| formula | space group | system | theory | remark | result | expt. |
|---|---|---|---|---|---|---|
| SnPtS2Se2 | P2/m | sheet, 2 layers | PBE+D3(BJ) | - | conduction band minimum below the vacuum level 4.70 eV | - |
| Mn3FeRu2As3 | Amm2, no. 38 | - | DFT (LDA) | doubtful: it includes the strain energy of another functional's geometry | formation energy referenced to the P-62m phases of MnFeAs and MnRuAs 3.531 meV per atom | - |
| Lu3Sc5Te | P-62m, no. 189 | - | SevenNet-0 (machine-learned potential) | - | volume 25.8 Å3/atom | - |
| tetragonal tungsten silicide | I4/mmm, no. 139 | (001) facet, 15.7 Å thick film | DFT (LDA) | - | calculated VBM–CBM gap 0.00 eV | WSi2 (hexagonal, P6222): band gap = 0.4 eV (film, resistivity vs temperature) |